Simulation summary

At the r²SCAN level, an In atom (bonded to 5 O and 1 H; to 6 O without the defect; 2.06 Å from the defect) at an O vacancy with one H 3.4 Å away (charge -1; as H on metal; the missing O was bonded to 3 In and 1 Zn; the metals nearest to the vacant site are In at 1.7 Å, In at 2.0 Å, In at 2.4 Å, In at 2.5 Å and Zn at 3.7 Å) in amorphous indium-zinc oxide (5:1 In:Zn) (remark: not checked against measurements; a learned potential made the glass; the structure isn't a minimum in HSE06; it may ionize in a larger cell; metals trap two of the electrons, and in HSE06 such forms are almost never as stable as charge +1; without the cell's charged background, about 0.2 eV higher per unit of positive charge; with the core hole its sign may differ) shows an initial-state In 1s binding energy relative to the average for indium in the defect-free film of 0.20 eV and an initial-state ΔBE(In 1s) vs. the same atom without the defect of 0.28 eV. At the r²SCAN level, an In atom (bonded to 4 O and 1 H; to 5 O without the defect; 1.90 Å from the defect) at an O vacancy with one H 2.3 Å away (charge +1; as H on metal; the missing O was bonded to 1 In, 1 Ga and 1 Zn; the metals nearest to the vacant site are In at 2.1 Å, Zn at 2.4 Å, Ga at 3.3 Å, In at 3.5 Å and Zn at 3.7 Å) in low-density amorphous InGaZnO₄ (5.24 g/cm³) (remark: not checked against measurements; a learned potential made the glass; includes a lasting rearrangement of the glass; without the cell's charged background, about 0.2 eV higher per unit of positive charge; with the core hole its sign may differ) shows an initial-state In 1s binding energy relative to the average for indium in the defect-free film of 0.59 eV and an initial-state ΔBE(In 1s) vs. the same atom without the defect of 0.39 eV.